First-principles data

| compound | space group | case | method | calculated electronic band gap [eV] |
|---|---|---|---|---|
| SnHgCuAgSe₄ | I4̄ | - | r2SCAN meta-GGA | 0.00 |
| VTiC | Cm | - | HSE06 hybrid DFT | 0.00 |
| InSc₃O | Pm3̄m | - | HSE06 hybrid DFT | 0.00 |
| AgIrLa₂ | R3m | - | HSE06 hybrid DFT | 0.00 |
| trigonal silver(I) dicyanamide | P3₁21 | [0001]–[112̄0] shear strain: +2.25% | TM | 2.85 |
| disodium peroxide | P6̄m2 | - | HSE06 hybrid DFT | 3.53 |
| β1-AlCu₃ | Fm3̄m | +1.5% [111] uniaxial strain, lateral dimensions fixed | HSE06 hybrid DFT | 0.00 |
| Zr3Se4Te2 | P-3m1 | on the lattice of Sn3Se4Te2 | HSE06 hybrid DFT | 0.28 |
| Mn₂CaP₂ | P3̄m1 | +1.5% [0001] uniaxial strain, lateral dimensions fixed | DFT (PBEsol) | 0.00 |
| Ga₃Co₄Mn | R3̄m | (0001)-plane biaxial strain: -2.4% | DFT-LDA | 0.00 |
| MoTaC₂ | P6̄ | - | SOGGA | 0.00 |
| Ni6AlAs | P4/mmm | - | HSE12s | 0.00 |
| MoWN | C2/m | - | r2SCAN+SOC | 0.00 |
| CuSiPS | R3m | - | HSE06 hybrid DFT | 1.00 |
| Ag5BrI4 | I4/mmm | +1% biaxial strain in the (110) plane | HSE06 hybrid DFT | 1.81 |
| Ga4S4TeSe | Imm2 | on the lattice of Al4S4TeSe | HISS | 3.37 |
| Al₂RhPt | I4/mmm | - | r2SCAN meta-GGA | 0.00 |
| MgB₂GeO₆ | R3̄ | - | r2SCAN meta-GGA | 5.33 |
| Co₂IrNb | P4/mmm | (110)-plane biaxial strain: -1.6% | DFT (PBEsol) | 0.00 |
| SrBa₂H₃O₃Br₃ | R3 | - | DFT-LDA | 3.99 |
| ordered Cs₀.₅Rb₀.₅AuF₄ | Imm2 | - | SG4 | 2.51 |
| In3GaP2Sb2 | R3m | +1.2% biaxial strain in the (0001) plane | r2SCAN meta-GGA | 0.00 |
| AlBAs₂ | P4̄m2 | (001)-plane biaxial strain: -0.75% | DFT (PBEsol) | 0.42 |
| Al₃In₃Sb₅As | P3m1 | - | LAK | 0.40 |